First-principles data

Calculations on NiPd₂Sn₆ (space group P3̄m1) with DFT-r2SCAN yield a net magnetization of 0.00 μB/atom.

With DFT-r2SCAN, we obtain for Hf₂N₂Y (space group R3̄m) a net magnetization of 0.00 μB/atom.

Calculations on O₃₂PoSr₁₆Zr₇ (space group P1̄) with r2SCAN0 yield a net magnetization of 0.00 μB/atom.

Calculations on CsTi3GaBi4 (space group P6/mmm) with r2SCAN+rVV10 (remark: the magnetic order is undecided) yield a net magnetization of 0.21 μB/atom.